rev-vdW-DF2 gives the reaction CH3CH2C(O)CHCHCHCH* → CH3CH2C(O)CCHCHCH* + H* on Co(0001) (remark: this method missed its lab check) a forward activation barrier from the adsorbed reactant of 0.62 eV.
RPBE//rev-vdW-DF2 gives the decomposition of chemisorbed or physisorbed CH3OH to surface-bound CH3O and H on Al/Co-terminated CoAl(110) a forward activation barrier from the adsorbed reactant of 0.65 eV and an ETS relative to the gas-phase reactant of 0.53 eV.
optB88-vdW//rev-vdW-DF2 predicts that the CCHC(O)CHC* fragmentation step giving CCHCO* + CHC* on an Ru(0001) slab (remark: the same calculation in rev-vdW-DF2 missed its lab check) has a forward activation barrier from the adsorbed reactant of 1.17 eV.
optB88-vdW//rev-vdW-DF2 predicts that CHCHCHC(ads) → CCHCHC(ads) + H(ads) on the Ir(211) surface (remark: the same calculation in rev-vdW-DF2 missed its lab check; the barrier may be far too high, as the path may not begin at the reactant's lowest pose) has a forward activation barrier from the adsorbed reactant of 0.73 eV.
RPBE//rev-vdW-DF2 predicts that the reaction TiCp(NH)Cl* → TiCp(NH)* + Cl* on N/Ti-terminated TiN(100) has a forward activation barrier from the adsorbed reactant of 0.98 eV.
rev-vdW-DF2 predicts that SiF4(ads) → SiF3(ads) + F(ads) on the Mo(321) surface (remark: this method missed its lab check; the saddle is mainly another motion than the bond's breaking) has a forward activation barrier from the adsorbed reactant of 0.13 eV and an ETS relative to the gas-phase reactant of -0.15 eV.
RPBE//rev-vdW-DF2 gives the reaction CH3CH(CH2)CH3* → CH3C(CH2)CH3* + H* on Al/Sc-terminated Al3Sc(111) a forward activation barrier from the adsorbed reactant of 0.70 eV.
rev-vdW-DF2 predicts that the dissociation of adsorbed CH3CH2CH2 into adsorbed CH3CH2CH and adsorbed H on the Si-terminated (021) surface of C49-TiSi2 (indexed with a < c < b) (remark: this method missed its lab check) has a forward activation barrier from the adsorbed reactant of 0.93 eV.